DFT results

Task: estimate the r2SCAN+rVV10 result for H2O2 on the hydroxylated (001) facet of monoclinic-phase HfO2 bearing 7.6 bridging OH nm⁻² (adsorbed without dissociation, 0.95/nm²).
Answer: closest bonding distance of adsorbate O to surface Hf 2.38 Å, shortest O-H···O hydrogen bond length, from the adsorbate's H to the acceptor 1.54 Å, largest change in O-H bond length on adsorption 0.063 Å and largest O-O bond length change, adsorbed minus free molecule 0.014 Å